At the r²SCAN+rVV10 level, C26H18Mn4N20O10 [P-1] shows a nearest neighbours (O–H) of 0.97 Å, a nearest neighbours (C–H) of 1.08 Å, a nearest neighbours (N–N) of 1.15 Å, a nearest neighbours (C–O) of 1.26 Å, a nearest neighbours (C–C) of 1.36 Å and a nearest neighbours (C–N) of 1.36 Å.
According to r2SCAN, Gd2Ni12As7 [P-6] has a nearest neighbours (Ni–As) of 2.24 Å and a nearest neighbours (Gd–As) of 2.97 Å.